Computed values

- ordered Ge₁.₅Si₁.₅N₄ [Pm], +3% strain along [100], no Poisson relaxation: PBE uniaxial stress (tension positive) 9.466 GPa